Calculated properties

Calculations on MoOBr$_{2}$* dissociation to MoOBr* + Br* at the (111) surface of molybdenum with harmonic transition-state theory on r2SCAN+rVV10//rev-vdW-DF2 (remark: the same calculation in rev-vdW-DF2 missed its lab check on barriers; the saddle has no imaginary mode on a rigid slab) yield a log10(k$_{f}$/s⁻¹) at 200 °C of 11.0, a log10(k$_{f}$/s⁻¹) at 300 °C of 11.3, a log10(k$_{f}$/s⁻¹) at 400 °C of 11.5 and a log10 of the reverse reaction rate per site in s⁻¹ at unit coverages and 300 °C of 7.9. With harmonic transition-state theory on RPBE//rev-vdW-DF2, we obtain for the decomposition of surface-bound CH$_{3}$OH to surface-bound CH$_{3}$ and OH on aluminum-terminated RuAl(100) (remark: a structure isn't fully relaxed) a log10(k$_{f}$/s⁻¹) at 200 °C of 6.7, a log10(k$_{f}$/s⁻¹) at 300 °C of 8.1, a log10(k$_{f}$/s⁻¹) at 400 °C of 9.1, a log10 of the reverse reaction rate per site in s⁻¹ at unit coverages and 300 °C of -8.1 and a log₁₀ of the surface reaction probability per collision from the gas phase at 300 °C of -5.9. With harmonic transition-state theory on r2SCAN+rVV10//rev-vdW-DF2, we obtain for the reaction SiBrCl* → SiCl* + Br* on Si-terminated C49-TiSi2(021) (axes a < c < b) (remark: the same calculation in rev-vdW-DF2 missed its lab check on barriers; the surface itself rearranges; no saddle, as the path falls straight to the products) a log10(k$_{f}$/s⁻¹) at 200 °C of 11.1, a log10(k$_{f}$/s⁻¹) at 300 °C of 11.3, a log10(k$_{f}$/s⁻¹) at 400 °C of 11.5 and a log10 of the reverse reaction rate per site in s⁻¹ at unit coverages and 300 °C of 4.2. Calculations on the reaction Ru(CH3)(Cp)* → Ru(CH3)* + (Cp)* on Ru(0001) with harmonic transition-state theory on r2SCAN+rVV10//rev-vdW-DF2 (remark: the same calculation in rev-vdW-DF2 missed its lab check on barriers; DFT didn't follow the whole path) yield a log10(k$_{f}$/s⁻¹) at 200 °C of 7.6, a log10(k$_{f}$/s⁻¹) at 300 °C of 8.6, a log10(k$_{f}$/s⁻¹) at 400 °C of 9.3 and a log10 of the reverse reaction rate per site in s⁻¹ at unit coverages and 300 °C of 4.1. Calculations on the reaction cyclo[CH$_{2}$CH$_{2}$CH$_{2}$CH$_{2}$CH]* → cyclo[CH$_{2}$CH$_{2}$CH$_{2}$CHCH]* + H* on Si-terminated TaSi$_{2}$(10$\bar{1}$2) with harmonic transition-state theory on optB88-vdW//rev-vdW-DF2 (remark: the same calculation in rev-vdW-DF2 missed its lab check on barriers) yield a log10(k$_{f}$/s⁻¹) at 200 °C of 2.3, a log10(k$_{f}$/s⁻¹) at 300 °C of 4.2, a log10(k$_{f}$/s⁻¹) at 400 °C of 5.5 and a log10 of the reverse reaction rate per site in s⁻¹ at unit coverages and 300 °C of 5.9. With harmonic transition-state theory on optB88-vdW//rev-vdW-DF2, we obtain for *CH$_{3}$CC → *CH$_{2}$CC + *H on theta-CuAl$_{2}$(001) (Al-terminated) (remark: the same calculation in rev-vdW-DF2 missed its lab check on barriers; the surface itself rearranges) a log10(k$_{f}$/s⁻¹) at 200 °C of 2.5, a log10(k$_{f}$/s⁻¹) at 300 °C of 4.5, a log10(k$_{f}$/s⁻¹) at 400 °C of 5.8 and a log10 of the reverse reaction rate per site in s⁻¹ at unit coverages and 300 °C of 3.2. Calculations on the reaction AlH2(Me-amd)* → AlH2* + Me-amd* on Al/Ir-terminated IrAl(110) (Me-amd: N,N'-dimethylacetamidinate) with harmonic transition-state theory on optB88-vdW//rev-vdW-DF2 (remark: the same calculation in rev-vdW-DF2 missed its lab check on barriers; a bond is so stretched that an adsorbate may be little more than its pieces; the barrier may be far too high, as the path may not begin at the reactant's lowest pose; DFT didn't follow the whole path) yield a log10(k$_{f}$/s⁻¹) at 200 °C of -8.0, a log10(k$_{f}$/s⁻¹) at 300 °C of -4.8, a log10(k$_{f}$/s⁻¹) at 400 °C of -2.6 and a log10 of the reverse reaction rate per site in s⁻¹ at unit coverages and 300 °C of 5.7. With harmonic transition-state theory on rev-vdW-DF2, we obtain for CHCH$_{2}$CHC* dissociation to CCH$_{2}$CHC* + H* at the (211) surface of iridium (remark: this method missed its lab check on barriers) a log10(k$_{f}$/s⁻¹) at 200 °C of 11.3, a log10(k$_{f}$/s⁻¹) at 300 °C of 11.6, a log10(k$_{f}$/s⁻¹) at 400 °C of 11.9 and a log10 of the reverse reaction rate per site in s⁻¹ at unit coverages and 300 °C of 5.1. Calculations on Al(CH$_{3}$)$_{3}$Cl* → Al(CH$_{3}$)$_{2}$Cl* + CH$_{3}$* on Al/Rh-terminated RhAl(110) with harmonic transition-state theory on optB88-vdW//rev-vdW-DF2 (remark: the same calculation in rev-vdW-DF2 missed its lab check on barriers; a pose with a barely broken bond is lower) yield a log10(k$_{f}$/s⁻¹) at 200 °C of 11.4, a log10(k$_{f}$/s⁻¹) at 300 °C of 11.6 and a log10(k$_{f}$/s⁻¹) at 400 °C of 11.7. With harmonic transition-state theory on optB88-vdW//rev-vdW-DF2, we obtain for the dissociation of CHC* into C2* and H* on Si-terminated hexagonal MoSi$_{2}$(10$\bar{1}$1) (remark: the same calculation in rev-vdW-DF2 missed its lab check on barriers; the barrier may be too low, as DFT didn't follow the whole path) a log10(k$_{f}$/s⁻¹) at 200 °C of -3.8, a log10(k$_{f}$/s⁻¹) at 300 °C of -0.8, a log10(k$_{f}$/s⁻¹) at 400 °C of 1.4 and a log10 of the reverse reaction rate per site in s⁻¹ at unit coverages and 300 °C of 6.6. Calculations on the reaction CHCHCHC(C)C* → CHCHCH* + CCC* on Ni/Si-terminated NiSi(111) with harmonic transition-state theory on optB88-vdW//rev-vdW-DF2 (remark: the same calculation in rev-vdW-DF2 missed its lab check on barriers) yield a log10(k$_{f}$/s⁻¹) at 200 °C of 4.6, a log10(k$_{f}$/s⁻¹) at 300 °C of 6.1, a log10(k$_{f}$/s⁻¹) at 400 °C of 7.2 and a log10 of the reverse reaction rate per site in s⁻¹ at unit coverages and 300 °C of 0.7. Calculations on SiHF$_{3}$* ⟶ SiF$_{3}$* + H* at the Si-terminated (011) facet of IrSi (lattice constants b < a < c) with harmonic transition-state theory on RPBE//rev-vdW-DF2 (remark: the reactant is unbound in this method, so this means little) yield a log10(k$_{f}$/s⁻¹) at 200 °C of 8.8, a log10(k$_{f}$/s⁻¹) at 300 °C of 9.3 and a log10(k$_{f}$/s⁻¹) at 400 °C of 9.6. With harmonic transition-state theory on optB88-vdW//rev-vdW-DF2, we obtain for the surface reaction CH$_{3}$CH* + O* ⟶ CH$_{3}$C* + OH* on the Rh(111) slab (remark: the same calculation in rev-vdW-DF2 missed its lab check on barriers; only an estimate, as no saddle converged) a base-10 logarithm of the per-site forward rate constant in s⁻¹ at 200 °C and unit coverages of 5.6, a base-10 logarithm of the per-site forward rate constant in s⁻¹ at 300 °C and unit coverages of 7.0, a base-10 logarithm of the per-site forward rate constant in s⁻¹ at 400 °C and unit coverages of 8.0 and a log10 of the reverse reaction rate per site in s⁻¹ at unit coverages and 300 °C of 2.5. Calculations on the reaction Mo((CH3)3CN)2(NH2)* → Mo((CH3)3CN)2(NH)* + H* on Mo/N-terminated β-Mo2N(001) with harmonic transition-state theory on RPBE//rev-vdW-DF2 (remark: the program warned about an electronic state) yield a log10(k$_{f}$/s⁻¹) at 200 °C of 5.0, a log10(k$_{f}$/s⁻¹) at 300 °C of 6.6, a log10(k$_{f}$/s⁻¹) at 400 °C of 7.7 and a log10 of the reverse reaction rate per site in s⁻¹ at unit coverages and 300 °C of 4.4. With harmonic transition-state theory on RPBE//rev-vdW-DF2, we obtain for the reaction CHOH* → CH* + OH* on Si-terminated PtSi(011) (axes b < a < c) a log10(k$_{f}$/s⁻¹) at 200 °C of 3.2, a log10(k$_{f}$/s⁻¹) at 300 °C of 4.8 and a log10(k$_{f}$/s⁻¹) at 400 °C of 5.9. With harmonic transition-state theory on rev-vdW-DF2, we obtain for the dissociation step *Ti(NH2)I2 → *TiI2 + *NH2 on the (100) facet of TiN terminated by both N and Ti (remark: this method missed its lab check on barriers) a log10(k$_{f}$/s⁻¹) at 200 °C of -2.2, a log10(k$_{f}$/s⁻¹) at 300 °C of 0.4, a log10(k$_{f}$/s⁻¹) at 400 °C of 2.3 and a log10 of the reverse reaction rate per site in s⁻¹ at unit coverages and 300 °C of 10.9. Calculations on the reaction H2* → 2 H* on Al/Ni-terminated NiAl(110) precovered with 12.8 Al per nm² (cell cross-section 0.94 nm^2) with harmonic transition-state theory on optB88-vdW//rev-vdW-DF2 (remark: the same calculation in rev-vdW-DF2 missed its lab check on clean surfaces' barriers) yield a log10(k$_{f}$/s⁻¹) at 200 °C of 0.1, a log10(k$_{f}$/s⁻¹) at 300 °C of 1.7, a log10(k$_{f}$/s⁻¹) at 400 °C of 2.8, a log10 of the reverse reaction rate per site in s⁻¹ at unit coverages and 300 °C of 3.8 and a log₁₀ of the surface reaction probability per collision from the gas phase at 300 °C of -9.7. With harmonic transition-state theory on RPBE//rev-vdW-DF2, we obtain for COOH* → CO* + OH* on the N-terminated ε-TaN(10$\bar{1}$1) surface a log10(k$_{f}$/s⁻¹) at 200 °C of 5.9, a log10(k$_{f}$/s⁻¹) at 300 °C of 7.2, a log10(k$_{f}$/s⁻¹) at 400 °C of 8.1 and a log10 of the reverse reaction rate per site in s⁻¹ at unit coverages and 300 °C of 0.0. Calculations on the HI* + O* → OH* + I* step on the Al-terminated (110) facet of Al$_{3}$Ti with harmonic transition-state theory on RPBE//rev-vdW-DF2 yield a base-10 logarithm of the per-site forward rate constant in s⁻¹ at 200 °C and unit coverages of 12.6, a base-10 logarithm of the per-site forward rate constant in s⁻¹ at 300 °C and unit coverages of 12.6, a base-10 logarithm of the per-site forward rate constant in s⁻¹ at 400 °C and unit coverages of 12.6 and a log10 of the reverse reaction rate per site in s⁻¹ at unit coverages and 300 °C of 6.7.